Q: What does HSEsol give for Ga₂GeSe in #122?
A: The theoretical smallest direct gap is 1.23 eV, the ρ is 5.20 g/cc and the energy relative to competing phases is 1 meV/atom.

Task: estimate the r²SCAN+U result for Ba₃Ru₂O₉ in #15.
Answer: theoretical smallest direct gap 0.57 eV and theoretical SOC-corrected band gap 0.53 eV

Q: What does HSE06 give for ScV₃O₉ in #11?
A: The theoretical smallest direct gap is 4.17 eV, the ρ is 3.80 g/cc and the energy relative to competing phases is 103 meV/atom.

Q: What does HSEsol give for SrPbTi₂O₆ in #38?
A: The theoretical smallest direct gap is 2.81 eV, the ρ is 6.79 g/cc and the energy relative to competing phases is 5 meV/atom.

Q: What does HSE06 give for Er2Si2O7 in P21/c (remark: 4f levels left out)?
A: The theoretical smallest direct gap is 6.81 eV.

Q: What does HSE06 give for CaGeTe₂ in #166?
A: The theoretical smallest direct gap is 2.08 eV.

Q: What does HSE06 give for As₂OSe₂ in #2?
A: The theoretical smallest direct gap is 1.62 eV.

Q: What does HSE06 give for Cu2CdSiSe4 in Pmn21?
A: The theoretical smallest direct gap is 1.58 eV, the theoretical SOC-corrected band gap is 1.54 eV, the ρ is 5.32 g/cc and the energy relative to competing phases is -23 meV/atom.